1. HfS₂ (Fd3̄m, no. 227): PET-MAD-S 1.6+D3(BJ) (machine-learned potential) energy relative to the 1T phase 6.92 meV per atom
2. CoNiCuAl₃ (P3m1, no. 156): MS-PBEl (remark: doubtful: it includes the strain energy of another functional's geometry) ΔHf -0.51 eV per atom